Calculations on triclinic Br4 Ga2 Hg3 S2 in P-1, No. 2 with r²SCAN+rVV10 yield a ρ_calc of 6.13 g cm⁻³, an E_compound − E_competing phases of -5 meV per atom and a cohesive energy per atom of 2.52 eV/atom. Calculations on tetragonal La2 O5 Re1 in I4/m, No. 87 with DFT-r2SCAN yield a proportion of heat-carrying phonon scattering due to four-phonon interactions in an r2SCAN BTE calculation at 300 K of 4 %. With DFT-r2SCAN, we obtain for trigonal Cd1 O6 Sn1 Te1 in P312, No. 149 a magnetic moment of 0.00 μB/atom. With DFT-r2SCAN, we obtain for orthorhombic Ni1 Pt3 S4 in Cmmm, No. 65 a V/N of 17.9 Å3/atom.